1. CsK2Sc(PO4)2 [P-3m1], (0001) surface: r²SCAN (remark: may be polar) surface energy per unit area 0.8 J m⁻²